{"compound": "AlSrGeH", "space_group": "P3m1", "system": "+1% equibiaxial strain in (101̄0)", "method": "DFT (r2SCAN)", "direction-averaged hole mass mh (harmonic mean) [m₀]": 0.235, "strain energy [meV/atom]": 1.211, "average of the two in-plane principal stresses (tension taken as positive) [GPa]": 1.063}
{"compound": "Al₃Sc₂BN₆", "space_group": "R3", "system": "+1% equibiaxial strain in (0001)", "method": "SOGGA", "direction-averaged hole mass mh (harmonic mean) [m₀]": 3.077, "strain energy [meV/atom]": 1.703, "average of the two in-plane principal stresses (tension taken as positive) [GPa]": 2.671}